Simulation summary

trigonal ZnHgSSe in P3m1, -4.5% biaxial strain in the (10-10) plane, other dimensions held by MACE-MPA-0+D3(BJ) (machine-learned potential) (remark: without LO-TO splitting) → top optical phonon 342 cm⁻¹
monoclinic Ca2V3O8 in C2/m, +1.5% biaxial strain in the (001) plane by r2SCAN → volume 12.0 Å³ per atom
hexagonal LaCu3Al2 in P6/mmm, on the lattice of LaAg3Al2 by vdW-DF-cx → density of states within about 0.2 eV of the Fermi level 0.551 states/eV per atom
monoclinic CCl3F3Pb in C2/m by r2SCAN+rVV10+SOC → theoretical band gap 2.63 eV
cubic TaCo7 in Fm-3m by r2SCAN → net moment 1.21 μB per atom
scheelite-type LuVO4 in I41/a, +2% uniaxial strain along [110] by PBEsol → onset of strong absorption (10 per μm) 3.041 eV, reflectance at 589 nm 19.58 %, refractive index at 589 nm 2.587, extinction coefficient at 589 nm 0.000, refractive index at 193 nm 2.160, extinction coefficient at 193 nm 1.059
tetragonal VNi6Si in P4/mmm, +0.8% uniaxial strain along [100] by r2SCAN → lattice constant c 6.935 Å, density 8.380 g/cm³, mean distance to the nearest neighbour 2.457 Å, shortest distance from Si to its first shell of neighbours 2.453 Å, longest distance from Si to its first shell of neighbours 2.482 Å, mean transverse strain -0.278 %
tetragonal Ta2Si in I4/mmm by vdW-DF → density of states within about 0.2 eV of the Fermi level 0.520 states/eV per atom, mean Fermi velocity 5.090 10⁵ m/s
trigonal Fe5RhPt2 in P3m1 by MACE-MPA-0 (machine-learned potential) (remark: without LO-TO splitting) → top optical phonon 222 cm⁻¹
monoclinic BeCdHgTe3 in Cm by PET-MAD-S 1.6 (machine-learned potential) → volume 30.5 Å³ per atom
tetragonal ordered Hf0.5Zr0.5B in P4/mmm by PET-MAD-S 1.6 (machine-learned potential) → bulk modulus 158 GPa
Tl2CrF6 in P-3m1 by r2SCAN (remark: doubtful: the run may have ended in a false, metastable or unconverged electronic or spin state) → volume 15.4 Å³ per atom
BaBiTe2F in C2/m by rVV10 → energy of formation -1.66 eV per atom
monoclinic Y4SnSbS2 in P2/m, -0.8% biaxial strain in the (010) plane by HSE06 → density of states within about 0.2 eV of the Fermi level 0.261 states/eV per atom, energy relative to the unstrained cell 1.358 meV/atom, mean in-plane stress, positive in tension -1.103 GPa
orthorhombic Y10CdAg in Cmmm by BEEF-vdW (remark: doubtful: it includes the strain energy of another functional's geometry) → energy relative to the I4/mmm order -0.298 meV/atom
orthorhombic Rb3ReO4 in Imm2 by MACE-MPA-0+D3(BJ) (machine-learned potential) (remark: without LO-TO splitting) → top optical phonon 823 cm⁻¹
cubic Y3ScAl4 in Im-3m by r2SCAN → volume 22.4 Å³ per atom
trigonal YNbN2 in P3m1, P3m1 order with 12% unlike pairs by PBEsol → density of states within about 0.4 eV of the Fermi level 0.310 states/eV per atom, energy relative to the P63/mmc order 218.2 meV/atom
trigonal In2Al4P3Sb3 in P3m1, -3% biaxial strain in the (0001) plane by r2SCAN → energy relative to the unstrained cell 21.01 meV/atom, mean in-plane stress, positive in tension -4.299 GPa
monoclinic ordered Al0.5Ga0.5Te in Cm, +1.5% biaxial strain in the (001) plane by rVV10 (remark: doubtful: the gap is so narrow that the bands may be inverted) → mean electron mass 0.07 electron masses
ZrMo3S2Te6 in P3m1 by HSE06 (remark: doubtful: it includes the strain energy of another functional's geometry) → energy of formation -0.50 eV per atom
rhombohedral TaSn2S6 in R-3 by rVV10 → density of states within about 0.2 eV of the Fermi level 0.256 states/eV per atom
hexagonal MnNi6Ga in P-6m2 by HISS → density of states within about 0.2 eV of the Fermi level 0.328 states/eV per atom, spin polarisation near the Fermi level -28.91 %, largest spin moment on one atom 4.203 μB
monoclinic Y2O3, +4.5% biaxial strain in the (010) plane, other dimensions held by r2SCAN → mean distance to the nearest neighbour 2.283 Å, shortest distance from Y to its first shell of neighbours 2.248 Å, longest distance from Y to its first shell of neighbours 2.865 Å
rhombohedral BaNiCu2 in R3m by TASK → density of states within about 0.2 eV of the Fermi level 0.511 states/eV per atom, mean Fermi velocity 5.488 10⁵ m/s
Hg3BeTe4 in R3m by PBEsol → energy of formation -0.13 eV per atom
HfTa2VO8 in C222, at 6 GPa by MS2 → density of states within about 0.4 eV of the Fermi level 0.222 states/eV per atom, spin polarisation near the Fermi level 76.43 %, largest spin moment on one atom 2.318 μB
Sc2C in P-3m1, at 4 GPa by LDA → volume 16.3 Å³ per atom
tetragonal Mn8Sn in I4/mmm, +2% uniaxial strain along [001] by r2SCAN+SOC → density of states within about 0.2 eV of the Fermi level 1.030 states/eV per atom
tetragonal Cu2HgSiS4 in I-42m by LDA → hole mass (harmonic mean over directions) 0.352 m_e
tetragonal IrCoPb2 in P4/mmm by MACE-MPA-0 (machine-learned potential) → elastic constant C44 4.18 GPa, Poisson's ratio (Hill average) 0.465, longitudinal speed of sound in a polycrystal 2.709 km/s, transverse speed of sound in a polycrystal 0.689 km/s, elastic Debye temperature 87.90 K
Au2InBi in P4/mmm, -2.25% uniaxial strain along [100] by vdW-DF-C09 (remark: doubtful) → mean Fermi velocity 9.812 10⁵ m/s